Computed values

Calculations on a single Cu adatom on TiN(111), with a full layer of NH in the places of the next N with r2SCAN+rVV10 (remark: an idealized termination) yield a nearest-neighbor N distance at the saddle point of the minimum-barrier hop of 2.07 Å, a vertical distance above the clean surface's outermost atom at the saddle of the minimum-barrier hop of 0.20 Å, a Bader charge at the transition state of the lowest-barrier hop of 0.51 e and an unsigned Hirshfeld spin moment of the adatom in the transition state for the easiest hop of 0.00 Bohr magnetons.
With rev-vdW-DF2, we obtain for a lone Si adatom on the bare (001) facet of tetragonal W₂N (isotypic with β-Mo₂N) (remark: the surface is metastable, as it has a lower form) a nearest-neighbor N distance at the saddle point of the minimum-barrier hop of 2.29 Å, a vertical distance above the clean surface's outermost atom at the saddle of the minimum-barrier hop of 1.65 Å, a Bader charge at the transition state of the lowest-barrier hop of 0.06 e and an unsigned Hirshfeld spin moment of the adatom in the transition state for the easiest hop of 0.00 Bohr magnetons.
With r2SCAN+rVV10, we obtain for a lone Pt ad-atom directly on AlN(101̄0), with no layer in between a nearest-neighbor N distance at the saddle point of the minimum-barrier hop of 2.19 Å, a vertical distance above the clean surface's outermost atom at the saddle of the minimum-barrier hop of 1.62 Å, a Bader charge at the transition state of the lowest-barrier hop of -0.55 e and an unsigned Hirshfeld spin moment of the adatom in the transition state for the easiest hop of 0.07 Bohr magnetons.
Calculations on a single Cu adatom on bare β-Si3N4(0001) with r2SCAN+rVV10 (remark: the surface is metastable, as it has a lower form) yield a nearest-neighbor N distance at the saddle point of the minimum-barrier hop of 1.89 Å, a vertical distance above the clean surface's outermost atom at the saddle of the minimum-barrier hop of 0.73 Å, a Bader charge at the transition state of the lowest-barrier hop of 0.38 e and an unsigned Hirshfeld spin moment of the adatom in the transition state for the easiest hop of 0.27 Bohr magnetons.
Calculations on a lone Pt ad-atom directly on GaN(101̄0), with no layer in between with r2SCAN+rVV10 yield a nearest-neighbor N distance at the saddle point of the minimum-barrier hop of 2.26 Å, a vertical distance above the clean surface's outermost atom at the saddle of the minimum-barrier hop of 1.56 Å, a Bader charge at the transition state of the lowest-barrier hop of -0.17 e and an unsigned Hirshfeld spin moment of the adatom in the transition state for the easiest hop of 0.06 Bohr magnetons.
With r2SCAN+rVV10, we obtain for a single adsorbed Cu atom on Cu(111) with N coadsorbed at 0.25 ML (remark: the added element's arrangement is assumed) a nearest-neighbor N distance at the saddle point of the minimum-barrier hop of 1.86 Å, a vertical distance above the clean surface's outermost atom at the saddle of the minimum-barrier hop of 0.92 Å, a Bader charge at the transition state of the lowest-barrier hop of 0.51 e and an unsigned Hirshfeld spin moment of the adatom in the transition state for the easiest hop of 0.00 Bohr magnetons.
With rev-vdW-DF2, we obtain for a lone silicon adatom on bare cubic-phase TaN(100) with a distorted structure (remark: a soft, vacancy-free slab, unlike the real crystal) a nearest-neighbor N distance at the saddle point of the minimum-barrier hop of 2.12 Å, a vertical distance above the clean surface's outermost atom at the saddle of the minimum-barrier hop of 1.45 Å, a Bader charge at the transition state of the lowest-barrier hop of 0.30 e and an unsigned Hirshfeld spin moment of the adatom in the transition state for the easiest hop of 0.00 Bohr magnetons.
Calculations on an isolated Mn adatom on clean β-Mo₂N(001) with rev-vdW-DF2 yield a nearest-neighbor N distance at the saddle point of the minimum-barrier hop of 2.40 Å, a vertical distance above the clean surface's outermost atom at the saddle of the minimum-barrier hop of 1.74 Å, a Bader charge at the transition state of the lowest-barrier hop of 0.22 e and an unsigned Hirshfeld spin moment of the adatom in the transition state for the easiest hop of 4.18 Bohr magnetons.
With RPBE, we obtain for a single adsorbed Co atom on Co(0001) with N coadsorbed at 0.25 ML (remark: the added element's arrangement is assumed) a nearest N neighbor distance at the minimum-energy binding site of 1.79 Å, a perpendicular height over the clean surface's highest atom, in the most favorable site of 0.84 Å, a Bader charge at the most stable site of 0.43 e and an unsigned Hirshfeld spin moment of the adatom in its ground-state adsorption site of 1.73 Bohr magnetons.
With r2SCAN+rVV10, we obtain for a single Mo adatom on monolayer h-BN a nearest N neighbor distance at the minimum-energy binding site of 3.08 Å, a perpendicular height over the clean surface's highest atom, in the most favorable site of 3.03 Å, a Bader charge at the most stable site of 0.06 e and an unsigned Hirshfeld spin moment of the adatom in its ground-state adsorption site of 5.71 Bohr magnetons.